Calculated properties

We ran DFT-r2SCAN on AgSbS2 (space group P2/c) and found that its distance to the next valence band is 0.00 eV.

We ran DFT-r2SCAN on rhombohedral HfTa(AsO4)3 (space group R3c, #161) and found that its distance to the next valence band is 0.00 eV.

We ran DFT-r2SCAN on MgZn3O4 (space group Pmn21) and found that its distance to the next valence band is 0.00 eV.

When Rb2CdGeCl6 (space group Fm-3m) is calculated with r2SCAN+rVV10, the distance to the next valence band is 1.62 eV.

We ran r2SCAN+rVV10 on monoclinic Rb2TeS4 (space group C2/m, #12) and found that its distance to the next valence band is 0.35 eV.

When monoclinic CsN3S2O4 (space group P2_1/c, #14) is calculated with DFT-r2SCAN, the distance to the next valence band is 0.00 eV.

When trigonal RbLiPtCl6 (space group P312, #149) is calculated with r2SCAN+rVV10, the distance to the next valence band is 0.01 eV.

We ran DFT-r2SCAN on monoclinic Na2PSeS2 (space group C2/m, #12) and found that its distance to the next valence band is 0.07 eV.

When triclinic Tl2SiS3 (space group P-1, #2) is calculated with r2SCAN+rVV10, the distance to the next valence band is 0.01 eV.

When C16H12FNO2S (space group P-1) is calculated with r2SCAN+rVV10, the distance to the next valence band is 0.18 eV.

We ran DFT-r2SCAN on hexagonal La3BeSbS7 (space group P6_3, #173) and found that its distance to the next valence band is 0.66 eV.

We ran r2SCAN+rVV10 on rhombohedral B2S3 (space group R-3c, #167) and found that its distance to the next valence band is 0.00 eV.

We ran DFT-r2SCAN on tetragonal Li2TaNbOs2Si2 (space group P-4m2, #115) and found that its distance to the next valence band is 0.01 eV.

When monoclinic ZnSn3(P2O7)2 (space group P2_1/c, #14) is calculated with DFT-r2SCAN, the distance to the next valence band is 0.00 eV.

We ran r2SCAN+rVV10 on triclinic C24H16FeN10Se2 (space group P-1, #2) and found that its distance to the next valence band is 0.11 eV.

We ran DFT-r2SCAN on monoclinic SnOF2 (space group P2_1, #4) and found that its distance to the next valence band is 0.00 eV.